1. Cd3MnAs2I2 in P3m1, no. 156, under uniaxial strain of +2% in the [1-100] direction: DFT-PBEsol (remark: doubtful) DOS near EF (about ±0.2 eV) 0.121 states/eV per atom, spin polarization near EF -45.27 %
2. CoNi4Si10 in I4/mmm, -3% uniaxial strain along [100]: GFN1-xTB (tight binding) strain energy per atom 1.346 meV/atom, uniaxial stress (tension positive) 1.191 GPa
3. ordered CrSe0.5Te0.5 in Pmn21, no. 31: DFT-PBEsol maximum first-shell bond length around selenium 2.609 Å
4. KLaSn2O6 in P4/mmm, +1% biaxial strain in the (110) plane: DFT (LDA) volume per atom 13 Å3/atom
5. HfTaMoC3 in P-3m1, no. 164, under uniaxial strain of -2.25% in the [11-20] direction: WC DOS near EF (about ±0.4 eV) 0.346 states/eV per atom
6. Sc4O4TeSe in Cmmm, no. 65: SevenNet-l3i5 (machine-learned potential) volume per atom 16 Å3/atom
7. MgZnO2 in P-6m2, -0.8% uniaxial strain along [0001]: DFT-r2SCAN strain energy per atom 0.462 meV/atom, uniaxial stress (tension positive) -1.467 GPa
8. CsSc2CrF10 in Pmma, no. 51: PBE+U formation energy -3.8 eV per atom
9. In2AlN3 in P63mc, no. 186: SevenNet-0 (machine-learned potential) volume per atom 14 Å3/atom
10. PtPdNi2 in Pmmm: DFT (LDA) calculated band gap Eg 0.0 eV
11. V3AlO6 in R3, no. 146: DFT-PBE formation energy -2.1 eV per atom
12. SnGe3O8 in Cmmm: WC conduction-band effective mass 0.18 m_e
13. VSe2 in P-3m1, no. 164: rev-vdW-DF2 (remark: not the ground state; doubtful) total magnetic moment per atom 0.2 μB per atom
14. ordered Al0.5Ga0.5N in P4/mmm, no. 123, under uniaxial strain of +0.5% in the [110] direction: HSE06@PBE calculated band gap Eg 2.3 eV
15. GeSi3O8 in Pmmm, +2.4% biaxial strain in the (001) plane, other dimensions held: PET-OMAD-S+D3(BJ) (machine-learned potential) strain energy per atom 22.43 meV/atom, average in-plane stress (tensile positive) 17.58 GPa
16. In2GaP2As in Imm2, no. 44: DFT-PBEsol formation energy -0.3 eV per atom